DFT results

| crystal | system | method | remark | energy change on moving the solute from an interstitial site in bulk Ta to the most stable segregation site [eV] |
|---|---|---|---|---|
| C at the Σ3 (112)[1-10] symmetric tilt grain boundary of bcc Ta | A = 0.80 nm² per solute | PBEsol | the same calculation in r2SCAN missed its lab check | -0.52 |